Computed values

CsScS2 (P63/mmc) by rVV10 (remark: without LO-TO splitting) -> highest-frequency Γ mode without LO–TO splitting 347 cm-1
Mo1 Nb5 (Cmmm), uniaxial strain ε = -2.4% along [010] by MACE-MPA-0 (machine-learned potential) (remark: without LO-TO splitting) -> highest-frequency Γ mode without LO–TO splitting 224 cm-1
Hg1 Pb3 S3 Se1 (R3m) by DFT (LDA) (remark: without LO-TO splitting) -> highest-frequency Γ mode without LO–TO splitting 228 cm-1
Au1 Br2 Cl2 K2 (Cmmm), under biaxial strain of -1.5% in the (001) plane by HISS+SOC (remark: without LO-TO splitting) -> highest-frequency Γ mode without LO–TO splitting 281 cm-1
triclinic CaGe2O5, under biaxial strain of -1% in the (100) plane by PET-OMat-S (machine-learned potential) (remark: without LO-TO splitting) -> highest-frequency Γ mode without LO–TO splitting 824 cm-1
Cu1 O3 Sr2 (Immm), under biaxial strain of +1% in the (010) plane by hybrid DFT (HSE06) (remark: without LO-TO splitting) -> highest-frequency Γ mode without LO–TO splitting 537 cm-1
Ca4Bi2O (I4/mmm) by DFT-PBEsol (remark: without LO-TO splitting) -> highest-frequency Γ mode without LO–TO splitting 314 cm-1
Al2 In2 N1 P3 (Amm2), (001) plane strained biaxially by -4.5%, remaining dimensions unchanged by GFN1-xTB (tight binding) (remark: without LO-TO splitting) -> highest-frequency Γ mode without LO–TO splitting 487 cm-1
RuPt (P4/mmm) by DFT-PBEsol (remark: without LO-TO splitting) -> highest-frequency Γ mode without LO–TO splitting 212 cm-1
Nb2WCN2 (Amm2), +3% shear strain between [010] and [001] by DFT (r2SCAN) (remark: without LO-TO splitting) -> highest-frequency Γ mode without LO–TO splitting 636 cm-1
CuGaSn (P4/nmm) by DFT-PBEsol (remark: without LO-TO splitting) -> highest-frequency Γ mode without LO–TO splitting 188 cm-1
Al1 As1 Ga3 N3 (Pm), cell parameters taken from In3AlN3As by DFT-PBEsol (remark: without LO-TO splitting) -> highest-frequency Γ mode without LO–TO splitting 621 cm-1
Mg1 O2 Sr1 (P4/nmm) by rigid-ion Morse (force field) (remark: without LO-TO splitting) -> highest-frequency Γ mode without LO–TO splitting 675 cm-1
LiAgSO4 (I-4) by hybrid DFT (HSE06) (remark: without LO-TO splitting) -> highest-frequency Γ mode without LO–TO splitting 1099 cm-1
Pt5GaP (P4/mmm) by DFT-PBEsol (remark: without LO-TO splitting) -> highest-frequency Γ mode without LO–TO splitting 362 cm-1
Mg2SSe (I-42d) by DFT-PBEsol (remark: without LO-TO splitting) -> highest-frequency Γ mode without LO–TO splitting 333 cm-1
Cu2 Zr3 (I4/mmm) by EAM (force field) (remark: without LO-TO splitting) -> highest-frequency Γ mode without LO–TO splitting 238 cm-1
Li1 Sc1 Te2 (R-3m) by PET-MAD-S 1.6 (machine-learned potential) (remark: without LO-TO splitting) -> highest-frequency Γ mode without LO–TO splitting 283 cm-1
C1 Ge3 Sn6 (R3m) by DFT-PBEsol (remark: without LO-TO splitting) -> highest-frequency Γ mode without LO–TO splitting 517 cm-1
Ag1 La1 Sb2 Zn1 (P3m1) by DFT-PBEsol (remark: without LO-TO splitting) -> highest-frequency Γ mode without LO–TO splitting 170 cm-1
Mo2 Ta1 Ti1 (F-43m) by BEEF-vdW (remark: without LO-TO splitting) -> highest-frequency Γ mode without LO–TO splitting 262 cm-1
As1 In4 N1 P2 (R3m), 8 GPa by DFT-PBEsol (remark: without LO-TO splitting) -> highest-frequency Γ mode without LO–TO splitting 529 cm-1
Ru2CuAl (P4mm) by PET-MAD-S 1.6 (machine-learned potential) (remark: without LO-TO splitting) -> highest-frequency Γ mode without LO–TO splitting 314 cm-1
Au1 Hf1 In1 Ir1 (F-43m) by DFT-PBEsol (remark: without LO-TO splitting) -> highest-frequency Γ mode without LO–TO splitting 147 cm-1